Computed values

With r²SCAN, we obtain for In₃O₅ (space group P2₁/c) (remark: the magnetic order is undecided) a maximum local magnetic moment of 0.56 μ_B, a net magnetization of 0.00 T and an energy by which FM order is favored over the best competing order of -1 meV per magnetic atom.
Calculations on SrMnGa₂O₆ (space group C2/m) with r2SCAN+U yield a maximum local magnetic moment of 2.68 μ_B, a net magnetization of 0.00 T and an energy by which FM order is favored over the best competing order of -5.7 meV per magnetic atom.
With r²SCAN, we obtain for U₂TiC₂ (space group C2/m) (remark: the magnetic order is undecided) a maximum local magnetic moment of 0.48 μ_B, a net magnetization of 0.00 T, a Fermi-level spin polarization magnitude of 0.00 % and an energy by which FM order is favored over the best competing order of -2 meV per magnetic atom.
With r²SCAN, we obtain for BaScF (space group I4/mmm) (remark: the magnetic order is undecided) a maximum local magnetic moment of 0.62 μ_B, a net magnetization of 0.13 T, a Fermi-level spin polarization magnitude of 67 % and an energy by which FM order is favored over the best competing order of 0.0 meV per magnetic atom.
With r2SCAN+rVV10, we obtain for Zr₂AlSb₂ (space group P4̄c2) a maximum local magnetic moment of 0.55 μ_B, a net magnetization of 0.00 T, a Fermi-level spin polarization magnitude of 0.00 % and an energy by which FM order is favored over the best competing order of -15 meV per magnetic atom.
Calculations on YZrIrO6 (space group Pca21) with r²SCAN yield a maximum local magnetic moment of 0.57 μ_B, a net magnetization of 0.00 T and an energy by which FM order is favored over the best competing order of -77 meV per magnetic atom.
Calculations on Y₆Co₃Ni (space group Pmn2₁) with r²SCAN yield a maximum local magnetic moment of 1.44 μ_B, a net magnetization of 0.00 T, a Fermi-level spin polarization magnitude of 0.00 % and an energy by which FM order is favored over the best competing order of -19 meV per magnetic atom.
Calculations on GdGaO2 (space group Pmc21) with r²SCAN (remark: the magnetic order is undecided) yield a maximum local magnetic moment of 6.86 μ_B, a net magnetization of 0.45 T, a Fermi-level spin polarization magnitude of 1 % and an energy by which FM order is favored over the best competing order of -3 meV per magnetic atom.
Calculations on Ba4Mo2ReO12 (space group R-3m) with r2SCAN+U yield a maximum local magnetic moment of 1.16 μ_B, a net magnetization of 0.00 T and an energy by which FM order is favored over the best competing order of -111 meV per magnetic atom.
With r²SCAN, we obtain for Nb₄Cr₃Cu₃ (space group P4/nmm) a maximum local magnetic moment of 2.19 μ_B, a net magnetization of 0.00 T and a Fermi-level spin polarization magnitude of 0.00 %.
Calculations on LaCo2F7 (space group Cm) with r2SCAN+U (remark: the magnetic order is undecided) yield a maximum local magnetic moment of 2.64 μ_B, a net magnetization of 0.57 T and an energy by which FM order is favored over the best competing order of 0.0 meV per magnetic atom.
With r2SCAN+U, we obtain for Be2V(PO4)2 (space group P21/c) (remark: the magnetic order is undecided) a maximum local magnetic moment of 2.34 μ_B, a net magnetization of 0.00 T and an energy by which FM order is favored over the best competing order of -1 meV per magnetic atom.